r2SCAN+D3(BJ) predicts that SiI3 in C2/m, monoclinic (on the lattice of SiBr3) has an average distance from each atom to its closest neighbor of 2.383 angstrom and a mean distance between the I site and its first-shell neighbors of 2.411 angstrom.
r2SCAN meta-GGA gives Zr2W2C3 in R3m (+1% biaxial strain in the (0001) plane, other dimensions held) an average distance from each atom to its closest neighbor of 2.206 angstrom, a shortest W nearest-neighbour distance of 2.118 angstrom and a distance from W to its farthest first-shell neighbor of 2.148 angstrom.